According to DFT-PBEsol, Li9BiSb2 (Immm) has a theoretical energy gap of 0.58 eV. At the DFT-HSE06 level, Ni2Rh4Ti2B (I4/mmm, tetragonal) shows a theoretical energy gap of 0.00 eV. At the r2SCAN+D3(BJ) level, C3H3ClN2O3 (P21/m, monoclinic) shows a CBM effective mass of 4.16 m0. At the DFT-PBEsol level, GaAl2Sb3 (P3m1) (P3m1 order with 17% unlike pairs) shows a total energy with respect to the P63mc-ordered phase of -0.777 meV atom⁻¹. According to TASK, EuI3O9 (P21/c, monoclinic) has a total magnetic moment per atom of 0.46 μB per atom. At the DFT-HSE06 level, Cu6CaSi2 (P4/mmm, tetragonal) shows a formation energy per atom of -0.19 eV/atom. At the DFT-r2SCAN level, Hg2Cd2S3Se (P4/mmm) shows a DOS near EF (about ±0.2 eV) of 0.228 states/eV per atom. According to DFT (LDA), C8H6Se2 (P21/c, monoclinic) (at 2 GPa) has a hole effective mass mh* harmonically averaged over directions of 1.567 m0.